Computed values

At the SOGGA level, the (10-10) face of SnPb5S4Se2 (P-3m1, #164) (d_slab = 3.6 Å) (remark: doubtful: it includes the strain energy of another functional's geometry) shows a surface energy of 0.5 J m-2.

According to r2SCAN, the (100) surface of Ni4Au3 (I4/mmm) (4.1 Å film) has a work function Φ of 4.6 eV.